| formula | method | remark | result | experiment |
|---|---|---|---|---|
| Fm-3m Cu(110) on P42/nmc ZrO2(101), fit 2 | r²SCAN+rVV10 with HSE06 band edges | this method failed a lab check: a barrier's change between two metals on one substrate | electron barrier 1.38 eV; hole barrier 4.31 eV | Cu on ZrO2: Schottky barrier for electrons 3.25 eV (ALD film on (100) Si, internal photoemission) |
| rhombohedral CdCl2(0001) covered by cubic Fe(111) | r²SCAN+rVV10 with HSE06 band edges | this method failed a lab check: a barrier's change between two metals on one substrate | electron barrier 0.0863 eV; hole barrier 4.78 eV | - |
| cubic ZnS(110) covered by cubic HfN(100) | r²SCAN+rVV10 with HSE06 band edges | this method failed a lab check: a barrier's change between two metals on one substrate | electron barrier 1.23 eV; hole barrier 2.18 eV | - |
| NbS2/1L PdSe2 | r²SCAN+rVV10 with HSE06 band edges | this method failed a lab check: a barrier's change between two contacts, against spectra | electron barrier 1.78 eV; hole barrier 0.462 eV | - |
| cubic MgO(100) covered by orthorhombic YGe(001) | r²SCAN+rVV10 with HSE06 band edges | this method failed a lab check: a barrier's change between two metals on one substrate | electron barrier 2.41 eV; hole barrier 4.29 eV | - |
| Re(0001) coating on Sc2Si2O7(111) (thortveitite type) | r²SCAN+rVV10 with HSE06 band edges | - | electron barrier 2.25 eV | - |
| orthorhombic PbBr2(001) covered by cubic Pt(111) | r²SCAN+rVV10 with HSE06 band edges | this method failed a lab check: a barrier's change between two metals on one substrate | electron barrier 1.40 eV; hole barrier 2.11 eV | - |
| Rh2Si deposited on ZnS(110) | r²SCAN with HSE06 band edges | this method failed a lab check: a barrier's change between two contacts on one III–V crystal; this method failed a lab check: a barrier's change between two nitrides or other such compounds on Si or Ge | electron barrier 1.35 eV; hole barrier 2.00 eV | - |
| I4/m Nb5Se4(100) on F-43m BeTe(110) | r²SCAN+rVV10 with HSE06 band edges | this method failed a lab check: a barrier's change between two metals on one substrate | electron barrier 1.16 eV; hole barrier 1.23 eV | - |
| R-3m PdCoO2(01-12) on Fm-3m NaCl(110), fit 3 | r²SCAN+rVV10 with HSE06 band edges | this method failed a lab check: a barrier's change between two metals on one substrate | electron barrier 3.28 eV; hole barrier 3.40 eV | - |
| monolayer Sb2Te3 on Ga(010) | r²SCAN+rVV10 with HSE06 band edges | this method failed a lab check: a barrier's change between two contacts, against spectra | electron barrier -0.182 eV; hole barrier 0.916 eV | - |
| Im-3m W(110) on P42/nmc ZrO2(001), fit 3 | r²SCAN+rVV10 with HSE06 band edges | this method failed a lab check: a barrier's change between two metals on one substrate | electron barrier 1.36 eV; hole barrier 4.33 eV | - |